Simulation summary

Calculations on C$_{11}$H$_9$N$_5$OS (space group P$\bar{1}$, triclinic) with r2SCAN+rVV10 shifted to the HSE06 gap yield an onset of direct absorption at 1 per μm of 4.29 eV, a calculated onset above band gap of 0.00 eV, an onset of direct absorption at 10 per μm of 4.38 eV, a direct absorption at 589 nm of 0.00 per μm and an efficiency of an ideal solar cell 0.5 μm thick by direct absorption of 0.0 %.
With r²SCAN, we obtain for Sr$_2$Rh$_2$Sb (space group C2/c, monoclinic) a mean Bader basin volume (Sr) of 19.4 Å³, a mean Bader basin volume (Rh) of 26.5 Å³ and a mean Bader basin volume (Sb) of 29.6 Å³.
With HSE, we obtain for Cs$_2$InV$_2$F$_7$ (space group I4/mmm, tetragonal) a calculated least direct gap of 2.86 eV.
Calculations on CrV$_2$O$_6$ (space group C2, monoclinic) with r2SCAN+U yield a hole mass (along b) of 6.1 m_e, a hole mass (at 9° from c) of 9.2 m_e and a hole mass (at 9° from the normal to the bc plane) of 15 m_e.
Calculations on LaCuW$_2$O$_8$ (space group P$\bar{1}$, triclinic) with r²SCAN yield a cohesive energy with spin-orbit coupling of 6.25 eV/atom.
Calculations on Lu6IO12 (space group R-3) with r²SCAN yield a formation energy of -3.14 eV per atom.
With r²SCAN, we obtain for titanium nickel tin (TiNiSn) (space group Pnma, orthorhombic) a colour CIELAB (L*) of 73, a colour CIELAB (a*) of 2, a colour CIELAB (b*) of 1 and a colour CIELAB (C*) of 2.
Calculations on VO(HPO4)·2H2O (space group P21/c) with HSE yield a calculated least direct gap of 3.55 eV.
Calculations on Zr$_5$Ge$_3$ (space group P6$_3$/mcm, hexagonal) with r²SCAN yield an interband ε2 (3 eV) of 13 and an interband ε2 (5 eV) of 12.
With r²SCAN, we obtain for K$_2$MoAs$_2$O$_9$ (space group P2$_1$/c, monoclinic) a hole mass (at 14° from the normal to the bc plane) of 4.0 m_e.
Calculations on Cd$_2$SiF$_8$ (space group C2/m, monoclinic) with r2SCAN with spin–orbit coupling yield a r2SCAN gap with the coupling of 4.74 eV.
With r2SCAN+rVV10, we obtain for Fr$_2$TcCl$_6$ (space group Fm$\bar{3}$m, cubic) an electron effective mass of 4.60 electron masses.
Calculations on hexagonal potassium hexafluorogermanate (space group P6$_3$mc, hexagonal) with r²SCAN yield a bulk over shear modulus of 1.88, a longitudinal sound speed of 3.80 km/s, a transverse sound speed of 2.12 km/s, a mean sound speed of 2.36 km/s, a Debye temperature of 289 K and a minimum lattice thermal conductivity of 0.75 W/(m K).
Calculations on ScSnMoO$_6$ (space group P4$_2$nm, tetragonal) with r2SCAN+U yield a field gradient Vzz (Sc) of 3.36 ×10²¹ V/m², a field gradient's asymmetry (Sc) of 0.68, a quadrupole coupling size (Sc) of 17.9 MHz, a highest NQR line (Sc) of 3.64 MHz, a field gradient Vzz (Sn) of 7.36 ×10²¹ V/m² and a field gradient's asymmetry (Sn) of 0.56.
With r2SCAN+U, we obtain for CaCuO$_2$ (space group Cmcm, orthorhombic) a formation energy of -2.05 eV per atom.
With r2SCAN+U, we obtain for Rb2GaNpBr6 (space group P21/c) a magnetisation of 0.12 T.